{"compound": "Ru(0001) (clean)", "system": "band of the up-and-down vibration of H bonded to three Ru (mixed with the rock of CH3 bonded to O; one mode per cell) at the reacting site before the step OMe* + H* → MeOH (earlier: MeOH dissociates at a bond to H), slab model with a cell area of 1.0 nm²", "method": "DFT-PBEsol", "remark": "not checked against measurements", "IR intensity per cell from the dynamic dipole normal to the surface [km/mol]": 0.2}
{"compound": "aqueous [Ru(C2O4)(H2O)4]⁺", "system": "octahedral, doublet, ligand bound by 2 carboxyl O; ligand, in any protonation state: oxalate", "method": "B3LYP-D4/C-PCM with 12 explicit outer waters", "average Ru–O(carboxyl) bond length [Å]": 2.033, "mean Ru–O(water) bond distance [Å]": 2.058, "number of hydrogen bonds donated to outer-sphere water molecules": 8, "number of H-bonds accepted from outer-shell waters": 4}
{"compound": "near-interface V_Si in the Si(001)/SiO2 system, interface model 3", "system": "2.0 Å into the Si from interface 2, Si coordination 4", "method": "HISS", "remark": "one site in one model; a nearby site is lower; a lower state of another sort isn't counted; the defect moves or rebonds away from this site; includes a wider rearrangement of the stack; not converged with the cell's size; the same calculation in HSE06 missed its lab check", "U_eff (q = +1) [eV]": -1.17}
{"compound": "anti-ThCr2Si2-type La2BiO2", "system": "r2SCAN lattice parameters and atomic positions", "method": "LAK + Boltzmann transport with a constant mean free path", "remark": "the same calculation in r2SCAN missed its lab check; so anisotropic that a polycrystal's value can lie far from the mean; numerically unsure, as it hardly conducts in one direction", "low-field Hall coefficient R_0 for H ∥ a at T = 295 K [×10⁻¹⁰ m³/C]": 7.05, "ordinary Hall resistivity per unit field ρ_H/B at 295 K for weak B along c (negative for electron-like conduction) [×10⁻¹⁰ m³/C]": -0.007, "orientation-averaged normal Hall coefficient at 295 K (low field, negative for n-type conduction) [×10⁻¹⁰ m³/C]": 4.70}
{"compound": "free-standing rs-GaN(100) (bulk space group Fm-3m, thickness of 5 cation layers)", "system": "pristine surface", "method": "r²SCAN+rVV10", "remark": "not checked against measurements", "surface stress f_xx (x along the 2.98 Å cell edge, tensile > 0) [N/m]": 4.20, "in-plane surface stress normal to the 2.98 Å lattice vector (positive = tensile) [N/m]": 4.24, "absolute off-diagonal component of the surface stress tensor, with one axis along the 2.98 Å cell edge [N/m]": 0.01}
{"compound": "adsorbed Al(CH3) on the (111) surface of molybdenum", "system": "periodic surface cell of 1.2 square nanometres", "method": "r²SCAN+rVV10//rev-vdW-DF2", "remark": "not checked against measurements", "mean energy of formation per adsorbate from Al(s), CH4(g) and H2(g) at 10.0 per nm² [eV]": -0.82, "mean energy of formation per adsorbate from Al(s), CH4(g) and H2(g) at 10.8 per nm² [eV]": -0.69}
{"compound": "a 3-atom Cu cluster on bare β-Si3N4(0001)", "system": "lowest form found, unreacted with the surface", "method": "DFT-PBEsol", "remark": "the same calculation in r2SCAN+rVV10 missed its lab check; the surface is metastable, as it has a lower form", "E_b = [n E_adatom/slab − E_cluster/slab − (n − 1) E_slab]/n [eV]": 0.09, "energy required to detach a single atom from the cluster onto the bare surface as an isolated adatom [eV]": 0.05, "ΔE per atom relative to bulk metal [eV]": 0.38, "per-atom atomisation energy of the adsorbed cluster into gas-phase atoms, leaving the clean slab [eV]": 3.70}
{"compound": "hexagonal lanthanum oxide", "system": "oxygen divacancy (V_O–V_O), charge -2, spin 1, on the O site with 6 La at a mean 2.73 Å and the O site with 4 La at a mean 2.39 Å, about Cs symmetry, nucleus: O with 4 La at 2.32 to 2.43 Å, 4.58 Å from the atom with the most spin, mean of 2 alike", "method": "PBEsol on HSE06 geometries", "a_iso(¹⁷O) [MHz]": -0.14, "anisotropic part b of the ¹⁷O hyperfine interaction (A∥ = a_iso + 2b) [MHz]": -1.51, "¹⁷O quadrupolar coupling constant C_Q [MHz]": 0.90, "N↑ − N↓ in the atom's Voronoi cell [electrons]": 0.044}
{"compound": "amorphous InGaZnO4 of low density (4.75 g/cm³)", "system": "In atom (bonded to 5 O; 2.49 Å from the defect) at an O vacancy holding two H (charge +2; as one H on metal and a hydroxyl; the missing O was bonded to 2 In, 1 Ga and 1 Zn; nearest metals Ga at 1.9 Å, In at 2.2 Å, In at 2.6 Å, Zn at 2.6 Å and Zn at 3.5 Å)", "method": "LAK on r²SCAN geometries", "remark": "such values missed their lab check, which had only other elements; a learned potential made the glass", "¹¹⁵In quadrupolar coupling constant C_Q [MHz]": 180}
{"compound": "Al-terminated Al3Ta(110) slab with N substituted at one Al site 4.0 Å below the surface", "system": "N moves off-site on relaxation", "method": "rev-vdW-DF2", "remark": "this method missed its lab check on pure metals", "ΔE_sub (N from NH3(g) − 3/2 H2(g), Al to Al(s)) [eV]": 1.69}
{"compound": "wurtzite AlN with Mg on 16.7% of the cation sites and Si on 16.7% of the cation sites", "system": "stress-free, one quasi-random Al32Mg8Si8N48 cell", "method": "r²SCAN+rVV10", "effective coordination number of nitrogen": 3.7, "mean bond length at N sites [Å]": 1.870}
{"compound": "ZrO2 in the tetragonal P42/nmc structure with Gd replacing 6.25% of the cations and F replacing 3.12% of the anions", "system": "relaxed lattice parameters and positions (zero stress), one Zr30Gd2O62F2 SQS, no configurational averaging", "method": "HSE06 on r²SCAN+rVV10 geometries", "remark": "not checked against measurements; 4f levels left out", "highest occupied electronic level measured from that of the polar Pca2_1 structure, with energies lined up at the anions [eV]": -0.18, "ΔE_CBM vs polar Pca21 phase (anion alignment) [eV]": 0.01}
{"compound": "LaPd2Si2", "space_group": "I4/mmm, #139", "method": "r²SCAN+SOC", "remark": "not checked against measurements", "ρ₀λ product along a (constant mean free path approximation) [×10⁻¹⁶ Ω m²]": 15.5, "product of bulk resistivity and electron mean free path for current along c, with constant mean free path [×10⁻¹⁶ Ω m²]": 8.69, "(ρ₀λ)_avg, average over transport directions, constant mean free path [×10⁻¹⁶ Ω m²]": 12.3}
{"compound": "amorphous SiO2 with 4.1 OH per nm²", "system": "reaction O-H* + HfCp2Me2 → O-Hf(C5H5)Me2* + CpH (HfCp2Me2 = bis(cyclopentadienyl)dimethylhafnium), 1.45 nm² cell, gas at 10 Pa", "method": "transition-state theory on optB88-vdW//r²SCAN+rVV10", "remark": "r2SCAN+rVV10 missed its lab check on sticking probabilities; one patch of a glass that a learned potential made; the saddle may be that of another motion; the slab has a lower form; with estimated vibrations", "log10 of the first-order rate constant for reaction of the adsorbed species, in s⁻¹, at 250 °C": -2.8}
{"compound": "NiAl", "space_group": "Pm-3m", "system": "Ni vacancy at the antiphase boundary on (112), with a shift of 1/2[11-1]", "method": "DFT-r2SCAN", "relaxation volume Ω_rel in the bulk-like region distant from the fault [Å^3]": -2.8}
{"compound": "Rh(100) with one top-layer Rh atom replaced by N", "system": "N moves off-site on relaxation", "method": "r²SCAN+rVV10 on rescaled rev-vdW-DF2 geometries", "remark": "the same calculation in rev-vdW-DF2 missed its lab check on pure metals", "ΔE_sub (N from NH3(g) − 3/2 H2(g), Rh to Rh(s)) [eV]": 0.99, "ΔE_seg (this site minus the equivalent site at 3.7 Å depth) [eV]": -2.79}
{"compound": "dissociation of adsorbed CH3NH into adsorbed CH2NH and H on the Ni/Si-terminated NiSi(111) surface", "method": "rev-vdW-DF2", "remark": "not checked against measurements", "reaction energy at infinite separation of the adsorbed species [eV]": -0.45}
{"compound": "NH3 on the bare niobium (110) surface", "system": "not dissociated, surface concentration 0.81E14 cm-2", "method": "r²SCAN+rVV10", "net atoms-in-molecules (Bader) charge on the adsorbate [e]": 0.03, "change in surface work function due to the adsorbate [eV]": -0.71}
{"compound": "CH3F on Ir(211)", "method": "RPBE//rev-vdW-DF2", "remark": "the same calculation in rev-vdW-DF2 missed its lab check", "E_ads (negative if bound) [eV]": 0.09, "reaction energy to form it from the gases CH4, HF and H2 [eV]": 1.30}
{"compound": "hydroxylated (-111) face of monoclinic-phase HfO2 with singly coordinated OH at 2.3 nm⁻² and bridging OH at 2.3 nm⁻²", "system": "band of the bend of OH bonded to two Hf (the 2nd highest in wavenumber of 3 such; one mode per cell) at the reacting site after the step OH* + EtSH → SEt* + H2O, slab model with a cell area of 1.3 nm²", "method": "r²SCAN+rVV10", "remark": "such values missed their lab check in r2SCAN+rVV10; the product may have lower forms", "harmonic frequency ω [cm⁻¹]": 845, "harmonic frequency ω of the deuterated analog (D for H) [cm⁻¹]": 613}
{"compound": "copper", "space_group": "Fm-3m, #225", "system": "Pd substituting for Cu at the unstable stacking fault for 1/6[11-2] slip on (111)", "method": "DFT-r2SCAN", "net atomic charge of Pd from Bader analysis, site nearest the fault plane [e]": -0.41, "nearest-neighbor distance of Pd on the site nearest the fault plane [Å]": 2.524, "net atomic charge of Pd from Bader analysis, far from the fault [e]": -0.41, "shortest interatomic distance to Pd at a site far from the fault [Å]": 2.567, "relaxation volume Ω_rel in the bulk-like region distant from the fault [Å^3]": 4.1}
{"compound": "gas-phase reaction AgCl(PMe3) → AgCl + PMe3", "method": "ωB97M-V//PBE0-D3(BJ)", "remark": "not checked against measurements", "bond dissociation energy at 298 K (as an enthalpy) [kJ mol⁻¹]": 168.8, "G(products) − G(reactants) at 298 K and 1 bar [kJ mol⁻¹]": 124, "G(products) − G(reactants) at 500 K and 1 bar [kJ mol⁻¹]": 92, "G(products) − G(reactants) at 700 K and 1 bar [kJ mol⁻¹]": 61}
{"compound": "disordered RuO2 layer on Ru(0001), with 3.8 OH per nm² (a model of ruthenium's native oxide)", "system": "inhibitor layer of bis(dimethylamino)dimethylsilane (bound by SiMe2(NMe2)2 + H* → SiC4H12N* + C2H7N), 1.57 nm² cell, 0.6 molecules per nm²", "method": "r²SCAN+rVV10", "remark": "one patch of a glass that a learned potential made", "electronic work function (eWF) [eV]": 4.71}
{"compound": "the gas-phase dissociative ionization e⁻ + PFBr → PBr + F⁺ + 2 e⁻", "method": "B2GP-PLYP-D3(BJ)//ωB97X-D3(BJ)", "remark": "not checked against measurements", "thermochemical onset at 0 K [eV]": 22.08}
{"compound": "the gas-phase ion-pair formation e⁻ + BMe(NH2)2 → BMe(NH2)⁺ + NH2⁻ + e⁻", "method": "CCSD(T)//ωB97X-D3(BJ)", "remark": "not checked against measurements", "thermochemical onset at 0 K [eV]": 10.83}
{"compound": "the gas-phase reaction GaCl(OH)2 → Ga(OH)2 + Cl", "method": "ωB97M-V//PBE0-D3(BJ)", "remark": "not checked against measurements", "bond dissociation energy at 298 K (as an enthalpy) [kJ mol⁻¹]": 414.9, "G(products) − G(reactants) at 298 K and 1 bar [kJ mol⁻¹]": 375, "G(products) − G(reactants) at 500 K and 1 bar [kJ mol⁻¹]": 348, "G(products) − G(reactants) at 700 K and 1 bar [kJ mol⁻¹]": 321}
{"compound": "amorphous Al2O3 on β-Ga2O3(-201)", "system": "O atom (bonded to 4 Ga at 1.91 to 2.11 Å; 5.9 Å into the β-Ga2O3 from the interface) in a stack", "method": "DFT-HSE06", "remark": "one small model of the interface; the glass has partly ordered", "IAO partial charge on O in the ground state [e]": -0.74}
{"compound": "bare Co(0001) slab", "system": "reaction CoCp2 → Co(C5H5)* + C5H5* (CoCp2 = bis(cyclopentadienyl)cobalt) at a full inhibitor layer of (dimethylamino)trimethylsilane (bound by SiMe3(NMe2) → SiC5H14N* + ½ H2; 2.0 per nm²), less one molecule per cell,, 1.47 nm² supercell, gas pressure 10 Pa", "method": "transition-state theory on rev-vdW-DF2//r²SCAN+rVV10", "remark": "not checked against measurements; from a constrained structure, not a true saddle; the inhibitors move aside, over an unknown barrier; with estimated vibrations", "log10 of the first-order rate constant for reaction of the adsorbed species, in s⁻¹, at 250 °C": 0.2}
{"compound": "SiH2F2 adsorbed at the Si-terminated (011) face of MnP-structured RhSi, with axes b < a < c", "method": "optB88-vdW//rev-vdW-DF2", "remark": "the same calculation in rev-vdW-DF2 missed its lab check on binding energies; some starts fell apart, so it may be short-lived", "adsorption Gibbs free energy ΔG_ads(T, p) at T = 200 °C and p = 10 Pa, harmonic approximation [eV]": 0.67, "adsorption Gibbs free energy ΔG_ads(T, p) at T = 300 °C and p = 10 Pa, harmonic approximation [eV]": 0.91, "adsorption Gibbs free energy ΔG_ads(T, p) at T = 400 °C and p = 10 Pa, harmonic approximation [eV]": 1.15}
{"compound": "gaseous [MoF4]2", "method": "PBE0-D3(BJ)", "remark": "a ground state's spin is unsure", "shortest center-to-ligand Mo-F distance [Å]": 1.832, "longest Mo–F distance from central atom to ligand [Å]": 2.228, "intrinsic atomic orbital charge on the central Mo [e]": 1.91, "net atomic charge of the central molybdenum atom by Bader partitioning [e]": 2.51, "distance between the two central atoms [Å]": 3.351}
{"compound": "magnesium oxide", "space_group": "Fm-3m, #225", "system": "Mg monovacancy (V_Mg), charge +1, spin 3/2, about C2v symmetry, nucleus: O with 6 Mg at 2.07 to 2.15 Å, 2.95 Å from the atom with the most spin, mean of 4 alike", "method": "DFT-HSE06", "remark": "HSE06, which gave the structure, may spread the hole too far", "¹⁷O A-tensor eigenvalue of smallest magnitude [MHz]": 1.06, "¹⁷O A-tensor eigenvalue of intermediate magnitude [MHz]": 1.08, "oxygen-17 hyperfine interaction tensor eigenvalue farthest from zero [MHz]": -3.79, "core contribution to the ¹⁷O Fermi contact term [MHz]": 1.28}
{"compound": "SiH2I2 adsorbed on Co/Si-terminated CoSi(100)", "method": "detailed balance with unit sticking on r²SCAN+rVV10//rev-vdW-DF2", "remark": "the same calculation in rev-vdW-DF2 missed its lab check on binding energies; an adsorbate has partly split; some starts fell apart, so it may be short-lived; the slab's lower magnetic state isn't used", "log₁₀ of the desorption rate coefficient in s⁻¹ at 200 °C": -11.6, "log₁₀ of the desorption rate coefficient in s⁻¹ at 300 °C": -6.7, "log₁₀ of the desorption rate coefficient in s⁻¹ at 400 °C": -3.2}